Computed values

With SevenNet-l3i5 (machine-learned potential), we obtain for KHgBiF$_6$ (P-6, no. 174) a modulus of rigidity (Hill average) of 11.06 GPa, a VRH Young's modulus of 31.39 GPa, an isotropic Poisson ratio (VRH) of 0.419, a polycrystalline P-wave velocity of 3.359 km/s, a S-wave velocity of the polycrystalline material of 1.257 km/s and a Debye temperature from elastic constants of 172.9 K.
Calculations on Al2B (P63/mmc) (on the lattice of Al2C) with HSE06+D3(BJ) yield a computed energy band gap of 0.00 eV.
With DFT (r2SCAN), we obtain for BaFe2C2 (I4/mmm) (+1.5% biaxial strain in the (001) plane) (remark: without LO-TO splitting) a highest phonon wavenumber at q = 0 (without LO–TO splitting) of 591 cm^-1.
With MACE-MPA-0 (machine-learned potential), we obtain for Ta$_4$CuAg$_3$Al$_4$ (P2/m, no. 10) a cell volume per atom of 15.9 Å^3/atom.
With hybrid DFT (HSE06), we obtain for RbNa$_2$H$_3$ (Immm, no. 71) (-0.75% uniaxial strain along [001]) a lowest optical-branch frequency at the BZ center (negative for an imaginary mode) of 74.35 cm^-1.
With PET-OMAD-S (machine-learned potential), we obtain for TiPtSi (F-43m, no. 216) a Debye temperature from elastic constants of 359.9 K.
Calculations on MgHg$_2$SSe$_2$ (Cmc2$_1$, no. 36) with DFT (PBEsol) yield a cell volume per atom of 26.6 Å^3/atom.
With MACE-MPA-0 (machine-learned potential), we obtain for InGaAl2AsPSb2 (P1) a polycrystalline P-wave velocity of 4.549 km/s, a S-wave velocity of the polycrystalline material of 2.447 km/s and a Debye temperature from elastic constants of 270.7 K.
With rSCAN, we obtain for Cs₂NaRhF₆ (Fm3̄m, #225) (+3% biaxial strain in the (001) plane) a computed direct band gap of 2.412 eV.
Calculations on Y$_2$PbSnO$_6$ (R-3, no. 148) with DFT (r2SCAN) yield a cell volume per atom of 15.3 Å^3/atom.
With DFT (r2SCAN), we obtain for Ca$_2$Rh$_3$Sb (R-3m, no. 166) a DOS within ~0.2 eV of E$_F$ of 0.529 states/eV per atom, a free-carrier plasma energy averaged over all directions of 3.516 eV, an ab-plane unscreened plasma frequency of 3.206 eV, an ω$_p$ ∥ c of 4.067 eV, an orientation-averaged ρλ product of 18.02 10⁻¹⁶ Ω m² and an ab-plane ρ × λ of 19.48 10⁻¹⁶ Ω m².
Calculations on Pb6Se3TeS2 (C2/m) with hybrid DFT (HSE06) yield a computed energy band gap of 0.62 eV.
With hybrid DFT (HSE06), we obtain for AgHg2InSe3S (Cm) a computed energy band gap of 0.22 eV.
With hybrid DFT (HSE06), we obtain for Zn$_4$S$_3$Se (P-4m2, no. 115) (at 4 GPa) a computed direct band gap of 3.155 eV.
Calculations on LaMo2Si2C (P4/mmm) (+2.4% uniaxial strain along [110]) with vdW-DF3-opt2 yield a DOS within ~0.2 eV of E$_F$ of 0.472 states/eV per atom, a strain energy per atom of 6.850 meV per atom and a longitudinal stress in uniaxial tension (+) or compression (−) of 5.596 GPa.
Calculations on LiH$_2$PO$_3$S (Cm, no. 8) with TPSS yield a computed energy band gap of 4.91 eV.
With hybrid DFT (HSE06), we obtain for ZrSi$_5$C$_4$Ge$_2$ (P3m1, no. 156) a DOS within ~0.4 eV of E$_F$ of 0.195 states/eV per atom.
Calculations on YZn$_3$InO$_6$ (R3m, no. 160) with DFT (r2SCAN) yield an electron band mass of 0.23 m₀.
With mTASK, we obtain for Sc$_2$Ge$_2$S$_7$ (C2/m, no. 12) an electron band mass of 0.30 m₀.
Calculations on Na7LiO4 (Imm2) with hybrid DFT (HSE06) yield a computed energy band gap of 2.53 eV.
With rVV10, we obtain for Hf$_6$Te$_3$Se (Amm2, no. 38) a DOS within ~0.4 eV of E$_F$ of 0.569 states/eV per atom, a modulus of rigidity (Hill average) of 33.51 GPa, a VRH Young's modulus of 82.85 GPa, a maximum phonon frequency at Γ (simulation cell) of 179.9 cm^-1, an excess enthalpy over a mechanical mixture of I4/mmm Hf$_3$Te$_2$ and I4/mmm Hf$_3$Se$_2$ of 6.588 meV per atom and an isotropic Poisson ratio (VRH) of 0.236.
With DFT (r2SCAN), we obtain for NiRh$_2$ (I4/mmm, no. 139) (on the lattice of IrRh2) an ω$_p$ ∥ c of 5.995 eV, an orientation-averaged ρλ product of 5.941 10⁻¹⁶ Ω m², an ab-plane ρ × λ of 5.238 10⁻¹⁶ Ω m² and a c-axis resistivity scaling figure of merit (ρ$_{0λ}$) of 8.117 10⁻¹⁶ Ω m².
Calculations on Au2ZnSb (R3m) with rev-vdW-DF2 yield a ΔE$_f$ of -0.06 eV per atom.
With DFT (r2SCAN), we obtain for SrMg2Bi2 (I4/mmm) (+2% biaxial strain in the (001) plane) a cell volume per atom of 32.1 Å^3/atom.